Calculated properties

With r2SCAN+rVV10, we obtain for Cd₄CsAs₂I₃ [C2, monoclinic] an electron effective mass m* of 0.12 mₑ.
With HSE, we obtain for Al5Sb2As3 [I-4m2] a calculated band gap E_g of 1.6 eV.
Calculations on Al₂MgC₂ [P6₃/mmc, hexagonal] with HSE yield a calculated band gap E_g of 0.8 eV.
With r2SCAN+rVV10, we obtain for ReTaLu₂N₆ [Pc, monoclinic] a calculated band gap E_g of 1.2 eV.